{"formula": "Hf₄Pb₂C₃", "sg": "R3̄m", "xc": "r2SCAN meta-GGA", "formation energy [eV/atom]": -0.77}
{"formula": "HfAl₂", "sg": "I4₁/amd", "case": "(114) slab", "xc": "r2SCAN meta-GGA", "work function [eV]": 4.17}
{"formula": "chalcopyrite LiInSe₂", "expt.": "LiInSe2 (Pna21): band gap 2.85 eV", "xc": "HSE06 hybrid DFT", "calculated least direct gap [eV]": 2.57, "calculated band gap with spin-orbit coupling [eV]": 2.45}
{"formula": "Mn2WAl", "sg": "Fm-3m", "xc": "r2SCAN meta-GGA", "density [g/cm³]": 9.34, "energy above competing phases [meV/atom]": 93, "cohesive energy [eV/atom]": 4.58, "states at Fermi level [per eV per atom]": 0.38}
{"formula": "SrZrN₂", "sg": "R3̄m", "xc": "HSE06 hybrid DFT", "calculated least direct gap [eV]": 1.73}
{"formula": "Nb(S2)(P2S6)", "sg": "Cmce", "xc": "r2SCAN+rVV10", "bulk modulus [GPa]": 15}
{"formula": "Cs2Ni5Al2V2O14", "sg": "P-1", "xc": "r2SCAN+U+rVV10", "formation energy [eV/atom]": -2.12}
{"formula": "La₂ZrV₂N₆", "sg": "Ccce", "xc": "r2SCAN meta-GGA", "formation energy [eV/atom]": -1.52}
{"formula": "RaSnO₃", "sg": "Pm3̄m", "xc": "HSE06 hybrid DFT", "calculated band gap [eV]": 2.01}
{"formula": "LuBiO₂", "sg": "R3̄m", "xc": "DFT (PBEsol)", "magnetic moment [μB/atom]": 0.00}
{"formula": "Ge₂Si", "sg": "I4/mmm", "xc": "r2SCAN meta-GGA", "shear modulus [GPa]": 45, "Young's modulus [GPa]": 113}
{"formula": "LuIrIn", "sg": "P6̄2m", "xc": "r2SCAN meta-GGA", "magnetic moment [μB/atom]": 0.00}
{"formula": "TiNb₂Al₃", "sg": "P4/mmm", "xc": "r2SCAN meta-GGA", "bulk modulus [GPa]": 143}
{"formula": "Ca₃PbSe₄", "sg": "I4/mmm", "xc": "r2SCAN+rVV10", "volume [Å³/atom]": 26.7}
{"formula": "V3Mn5Si16", "sg": "Fmmm", "xc": "r2SCAN meta-GGA", "volume [Å³/atom]": 11.8}
{"formula": "NaZr₂N₃", "sg": "Immm", "xc": "r2SCAN meta-GGA", "density [g/cm³]": 5.57, "energy above competing phases [meV/atom]": 32, "cohesive energy [eV/atom]": 6.03}
{"formula": "CuSi2N3", "sg": "Cmc21", "case": "neutral N vacancy, N-rich", "xc": "r2SCAN meta-GGA", "formation energy [eV]": 3.59}
{"formula": "ordered In₀.₅Al₀.₅S", "sg": "C2/c", "xc": "HSE06 hybrid DFT", "volume [Å³/atom]": 26.0}
{"formula": "Zr2RuPd2", "sg": "I4/mmm", "case": "(001) surface", "xc": "r2SCAN meta-GGA", "surface energy [J/m2]": 1.81}
{"formula": "Sr₅TaSbN₄", "sg": "P4/nmm", "xc": "r2SCAN+rVV10", "volume [Å³/atom]": 23.1}
{"formula": "Th₂ZrO₆", "sg": "C2/c", "case": "Va_O", "xc": "r2SCAN, against HSE06's band edges", "defect's acceptor level, above the valence-band top [eV]": 5.01}
{"formula": "Sc2Zr3S9", "sg": "R-3m", "xc": "r2SCAN+rVV10", "formation energy [eV/atom]": -1.93}
{"formula": "La5AgS8", "sg": "I-4", "xc": "r2SCAN+rVV10", "magnetic moment [μB/atom]": 0.00}
{"formula": "RaBa₄O₅", "sg": "P6₃/mmc", "xc": "r2SCAN+rVV10", "volume [Å³/atom]": 20.6}
{"formula": "KBa2IrO6", "sg": "P21/c", "xc": "r2SCAN meta-GGA", "magnetic moment [μB/atom]": 0.00}
{"formula": "ordered Hf₀.₅Zr₀.₅O₂", "sg": "P1̄", "xc": "r2SCAN meta-GGA", "volume [Å³/atom]": 12.4}
{"formula": "L12 FePd₃", "xc": "r2SCAN meta-GGA", "shear modulus [GPa]": 73, "Young's modulus [GPa]": 195}
{"formula": "AgCu₂O₄", "sg": "C2/m", "xc": "r2SCAN meta-GGA", "largest atomic moment [μB]": 0.42, "magnetisation [T]": 0.00, "size of the spin polarisation at Fermi level [%]": 0.00, "lead of parallel spins over the best other order [meV per magnetic atom]": -9}
{"formula": "Li₁₂Mg₃Zr₆N₁₄", "sg": "P3̄", "xc": "r2SCAN meta-GGA", "density [g/cm³]": 4.14, "energy above competing phases [meV/atom]": 33, "cohesive energy [eV/atom]": 4.80}
{"formula": "RuTaO4", "sg": "C2/m", "xc": "r2SCAN meta-GGA", "remark": "the magnetic order is undecided", "largest atomic moment [μB]": 0.60, "magnetisation [T]": 0.00, "size of the spin polarisation at Fermi level [%]": 0.00, "lead of parallel spins over the best other order [meV per magnetic atom]": -2}
{"formula": "ScTaN", "sg": "P6₃mc", "xc": "r2SCAN meta-GGA", "largest atomic moment [μB]": 0.13, "magnetisation [T]": 0.00, "size of the spin polarisation at Fermi level [%]": 0.00, "lead of parallel spins over the best other order [meV per magnetic atom]": -11}
{"formula": "LaCu31O48", "sg": "R3", "xc": "r2SCAN+U", "largest atomic moment [μB]": 0.89, "magnetisation [T]": 0.03}